DFT (r2SCAN) gives Cu4AuAl [C2/m, #12] a ΔE_f of -0.15 eV per atom.
DFT (r2SCAN) predicts that Ho2Pt2Cd3 [Cmmm, #65] has a ΔE_f of -0.82 eV per atom.
DFT (r2SCAN) predicts that SrCu5P2 [Immm, #71] has a ΔE_f of -0.36 eV per atom.
r²SCAN+rVV10 gives SbAsTe3 [C2/m] a ΔE_f of -0.05 eV per atom.
Experiment gives SrO2 (I4/mmm) a formation enthalpy of -633.4 kJ/mol (298 K). r²SCAN+rVV10 gives strontium peroxide [Pnma, #62] a ΔE_f of -2.14 eV per atom.
DFT (r2SCAN) gives vaterite-type gadolinium borate [C2/c, #15] a ΔE_f of -3.31 eV per atom.
DFT (r2SCAN) gives La2Ru3Ge5 [Ibam, #72] a ΔE_f of -0.68 eV per atom.
r²SCAN+rVV10 gives TlIn5S8 [Cm, #8] a ΔE_f of -0.76 eV per atom.
DFT (r2SCAN) gives YSc2Pd3 [P4/mmm, #123] a ΔE_f of -0.90 eV per atom.
r²SCAN+U predicts that inverse trirutile Cr2MoO6 has a ΔE_f of -2.17 eV per atom.
DFT (r2SCAN) gives Ac6P5 [C2/m, #12] a ΔE_f of -1.58 eV per atom.
In the lab, Ti2O3 (trigonal, R-3c) shows a formation enthalpy of -1521 kJ/mol (298 K). DFT (r2SCAN) gives Th2S3-type titanium(III) oxide [Pnma, #62] a ΔE_f of -3.16 eV per atom.
optB86b-vdW predicts that Sn3Se4 [R-3m, #166] has a ΔE_f of -0.40 eV per atom.
DFT (r2SCAN) predicts that Nb3C [P6322, #182] has a ΔE_f of -0.32 eV per atom.
DFT (r2SCAN) gives Na2Sn2Se5 [Pbca, #61] a ΔE_f of -0.75 eV per atom.
r²SCAN+rVV10 predicts that InSb4Se7 [P-3m1, #164] has a ΔE_f of -0.30 eV per atom.